Simulation summary

At the r2SCAN level, the (001) surface plane of monoclinic Ta12O29 (C2/m) (2 O termination above O, 2 O and 3 Ta) shows a direction-averaged surface stress (tensile positive) of 3.5 N/m.
At the r2SCAN level, the (010) surface of Y2IrSi2 (C2/m) (ending in Y2IrSi2 over Y2IrSi2) shows a direction-averaged surface stress (tensile positive) of 1.7 N/m.
At the r²SCAN+rVV10 level, the (010) surface plane of orthorhombic Ba2GaSbS5 (Pnma) (Ba termination above S) shows a direction-averaged surface stress (tensile positive) of 0.0 N/m.
According to r2SCAN, the (001) surface of α-AgF2 (Pbca) (ending in F over Ag) has a direction-averaged surface stress (tensile positive) of 0.1 N/m.
At the r2SCAN level, the (110) surface plane of tetragonal ordered BeTe0.5Se0.5 (P-4m2) (half a plane of Be termination above TeSe) shows a direction-averaged surface stress (tensile positive) of -0.5 N/m.
At the r²SCAN+rVV10 level, the (001) surface of AuSn3Se2 (I4/mmm) (ending in Se over Sn) shows a direction-averaged surface stress (tensile positive) of -0.2 N/m.
At the r2SCAN level, the (201) surface plane of monoclinic Sc3Se2S2 (C2/m) (Se termination above Sc) shows a direction-averaged surface stress (tensile positive) of 1.2 N/m.
At the r2SCAN level, the (010) surface of Ca2Al3Si4 (Cmc21) (ending in Al over 2 Si) shows a direction-averaged surface stress (tensile positive) of 0.2 N/m.
According to r2SCAN, the (01-12) surface plane of rhombohedral Ru2Pt3 (R-3m) (Ru termination above Pt) has a direction-averaged surface stress (tensile positive) of 4.4 N/m.
According to r2SCAN, the (31-1) surface plane of monoclinic Mg2Ti3O8 (C2/m) (O termination above O and TiO) has a direction-averaged surface stress (tensile positive) of 1.6 N/m.
At the r2SCAN level, the (001) surface of Ca2Pt2Cd (Immm) (ending in Ca over Pt2Cd) shows a direction-averaged surface stress (tensile positive) of 1.6 N/m.
At the r2SCAN level, the (010) surface plane of monoclinic Bi4MnS7 (C2/m) (Bi4MnS7 termination above Bi4MnS7) shows a direction-averaged surface stress (tensile positive) of 0.2 N/m.